With PBEsol on HSE06 geometries, we obtain for a magnesium–tin defect pair ($\mathrm{Mg_{Hf}}$–$\mathrm{Sn_{Hf}}$) in monoclinic hafnium dioxide (charge -1, spin 1/2, about C1 symmetry, nucleus: O with 1 Hf at 2.17 Å, 1 Mg at 2.17 Å and 1 Sn at 2.21 Å, with the most spin) (remark: this charge is never the stable one) a Fermi contact hyperfine coupling a$_{iso}$ of ¹⁷O of -20.2 MHz, an anisotropic ¹⁷O hyperfine coupling constant b (A∥ = a + 2b) of -85.6 MHz, a ¹⁷O quadrupole coupling constant of -8.68 MHz and a ∫(ρ↑ − ρ↓) dV over the atom's Voronoi cell of 0.592 electrons. Calculations on an ordered monolayer of the thiol C6H5F9S (R-SH → RS* + H*, R = 1H,1H,2H,2H-perfluorohexyl, H* on a surface anion) on clean (10$\bar{1}$0) facet of AlN with rev-vdW-DF2 (remark: not checked against measurements; a small difference, which magnifies errors) yield an energy change per molecule added on taking the packing density from 2.16 to 2.59 per nm² (negative if energy is released) of -3.1 eV and an energy change per molecule added on taking the packing density from 2.59 to 3.24 per nm² (negative if energy is released) of -3.6 eV. With hybrid DFT (HSE06), we obtain for V_Ge near the SiO$_{2}$/Si$_{0.5}$Ge$_{0.5}$(001) interface with Si$_{0.5}$Ge$_{0.5}$ coherently strained to Si (at a depth of 4.9 Å in the Si$_{0.5}$Ge$_{0.5}$ from interface 2, with 2 Ge + 2 Si as nearest neighbors) (remark: one site in one model; a nearby site is lower; a lower state of another sort isn't counted; the defect moves or rebonds away from this site; not converged with the cell's size; this method missed its lab check) an effective electron correlation energy, U_eff, of the defect in charge state -1 of 0.32 eV and an effective electron correlation energy, U_eff, of the defect in charge state -2 of 0.79 eV. With optB86b-vdW on r2SCAN geometries, we obtain for vacancy-assisted molybdenum migration in hafnium monocarbide (HfC) [Fm$\bar{3}$m, #225] (substitutional on the Hf site, paired with V_Hf) (remark: not checked against measurements; a lower path may be missing; activation energies built on it missed their lab check) a migration barrier in all three dimensions of 5.71 eV and a highest saddle-point energy for solute jumps, relative to the most stable solute–vacancy pair of 5.71 eV. With RPBE, we obtain for tantalum mononitride (TaN) [P$\bar{6}$2m, #189] (ε structure, uniaxial tensile stress in the [2$\bar{1}$$\bar{1}$0] direction) (remark: not checked against measurements) a critical engineering strain ε$_{c}$ at peak tensile stress of 20 %. Calculations on the recoil ejection of GaCl from the surface of GaN (0001) bearing three Cl atoms for each four Ga atoms of the top layer (outward-normal kick to the whole GaCl group incl. shared ligands, 3 Ga-N, 1 Ga-Cl and 1 Cl-Ga bonds to the surface, Ga 2.12 Å below the highest atom, 1.05 nm² cell, 0 K) with HSE06 on r2SCAN geometries (remark: not checked against measurements) yield an unrelaxed removal energy of neutral GaCl (all atoms fixed) of 7.65 eV. With r2SCAN+rVV10, we obtain for one H2O molecule on free-standing monolayer 1H-MoS2 with a hole of one ring (three Mo and three S columns) (at the transition state for passing through) (remark: the gas bonds to the opening on its way, and may stay there; the molecule can also react with the sheet) a harmonic wavenumber ν̃ of the highest-frequency guest mode (rigid membrane) of 3646 1/cm, a wavenumber of the guest's 2nd highest vibration in the harmonic approximation (sheet immobilised) of 3529 1/cm, a fixed-sheet ν̃_harm of the 3rd highest guest mode of 1481 1/cm, a guest harmonic frequency ω (4th highest mode, fixed sheet) of 645 1/cm, a guest harmonic frequency ω (5th highest mode, fixed sheet) of 396 1/cm and a guest harmonic frequency ω (6th highest mode, fixed sheet) of 353 1/cm. With r2SCAN on r2SCAN+rVV10 geometries, we obtain for an O atom (in C2H3O2; bonded to C, and to Ti of the surface) of the adsorbed product of the step OH* + AcOH → OAc* + H2O on surface-hydroxylated anatase TiO$_{2}$(001) (4.7 OH_t/nm²) (surface coverage 0.78 nm⁻²) (remark: the real surface's full reconstruction is left out; the product may have lower forms) a ground-state Bader charge of O of -1.20 e, a QTAIM charge of O in the presence of the core hole, including the hole's charge of -0.72 e and an adsorbate's uptake of Bader electrons in response to core ionisation (overstates the charge transfer) of 0.29. With r2SCAN + T-matrix and Boltzmann transport, we obtain for substitutional yttrium in carbon (C) [Fd$\bar{3}$m, #227] (q = +1, defect density 1×10²⁰ cm⁻³, without phonon-carrier scattering) (remark: this method missed its lab check on dopants that give free carriers; rough, as its electronic state depends on the k-points; rough, as a distortion around the defect is nearly unstable; its structure depends on the supercell's size) a κ$_{L}$ at 200 K of 447 W m-1 K-1, a κ$_{L}$ at 400 K of 370 W m-1 K-1 and a κ$_{L}$ at 600 K of 340 W m-1 K-1. With HISS, we obtain for N on B's site in BN [F-43m] (net spin 1 μB at charge -1 and 0 μB at charge -2, in a metastable form at charge -2) (remark: such barriers missed their lab check, and real ones can be far lower) an electron capture barrier E$_{b}$ (classical, CCD, initial charge state q = -1) of 0.02 eV and an E$_{b}$ (Marcus), electron capture, q = -1 of 0.01 eV. Calculations on gaseous Y(OH)(OEt)2 (name: diethoxo(hydroxo)yttrium) with G0W0@ωB97X-D3(BJ)//ωB97X-D3(BJ) (remark: not checked against measurements) yield a binding energy of occupied level 13, counted from the highest, with levels of like energy grouped of 32.4 eV and a binding energy of occupied level 14, counted from the highest, with levels of like energy grouped of 32.6 eV. With BEEF-vdW on rev-vdW-DF2 geometries, we obtain for an ordered monolayer of the thiol C4H10S (R-SH → RS* + H*, R = butyl, H* on a surface anion) on bare tetragonal SrTiO3(001), TiO2-ended (remark: not checked against measurements; a small difference, which magnifies errors; at one density or more, protons moved, so the layer isn't quite the equation's product) an energy change per molecule added on taking the packing density from 3.30 to 4.95 per nm² (negative if energy is released) of -0.9 eV. Calculations on the etch step (*O)3Si(OH) + HF(g) + NH3(g) → (*O)2SiF(OH) + *OH + NH3(g) (HF breaking the Si-O back bond, with NH3 as the proton's relay) on amorphous SiO2 with 1.4 free OH per nm² (at the Si that starts bonded to O at 1.62, O at 1.63, O at 1.65 and O at 1.66 Å, whose 1.66 Å bond breaks, 1.45 nm² cell) with r2SCAN+rVV10 (remark: one patch of a glass that a learned potential made; one site of one small amorphous model; the saddle covers only a later part of the step; the saddle may be that of another motion; the surface is metastable, as it has a lower form) yield a Si-F distance at the transition state (a bond that the reaction forms) of 1.67 Å, a N-H distance at the transition state (a bond that the reaction forms) of 1.04 Å, a O-H distance at the transition state (a bond that the reaction forms) of 2.21 Å, a scissile F–H bond length in the transition structure of 2.59 Å, a scissile N–H bond length in the transition structure of 1.03 Å and a scissile Si–O bond length in the transition structure of 1.84 Å. Calculations on a carbon–tungsten defect pair ($\mathrm{C_{O}}$–$\mathrm{W_{Hf}}$) in hafnium zirconate (HfZrO$_{4}$) [Pc, #7] (polar orthorhombic phase, Hf and Zr in alternate (001) planes, charge -2, at a 4-fold site of O, C1 symmetry, local vibrational mode: the only one, mainly a stretch of W-C) with DFT (r2SCAN) (remark: its lab check passed, but had no case like this) yield a harmonic frequency ω of 935 1/cm and a harmonic wavenumber ν̃ with the defect's carbon-12 atom replaced by carbon-13 of 903 1/cm. Calculations on an O vacancy holding one H (charge 0; as H on metal; the missing O was bonded to 1 Ga and 3 Zn; nearest metals Zn at 1.7 Å, Zn at 1.9 Å, Ga at 2.1 Å, Zn at 2.2 Å and In at 3.4 Å) in amorphous InGaZnO$_{4}$ (a-InGaZnO$_{4}$) with LAK on r2SCAN geometries (remark: not checked against measurements; a learned potential made the glass; it may ionize in a larger cell; this form is never the stable one in HSE06) yield an RMS field spread σ$_{B}$ of the whole In, Ga and H EPR hyperfine pattern about its center of gravity of 20.3 mT, a standard deviation σ of the entire In, Ga and H hyperfine pattern in ESR after removing the nucleus with the largest contribution of 8.3 mT and a participation ratio (PR) of the spin density as a fraction of a roughly 170-atom cell of 0.060. With HISS, we obtain for C replacing O near the interface of an amorphous Al$_{2}$O$_{3}$ layer on amorphous InGaZn$_{4}$O$_{7}$ (1.9 angstroms inside the InGaZn$_{4}$O$_{7}$ (amorphous) from interface 1) (remark: one site in one model; a metastable level in HSE06; includes a wider rearrangement of the stack; the same calculation in HSE06 missed its lab check) a thermodynamic charge-state transition energy (0/-1) measured from the valence band top of amorphous InGaZn$_{4}$O$_{7}$ of 1.96 eV.